DFT results

Compound & Space group & Case & Theory & Density of states within about 0.2 eV of the Fermi level [states/eV per atom] \\
\hline
RhCu$_{7}$ & P-6m2 & at 10 GPa & DFT (LDA) & 0.384 \\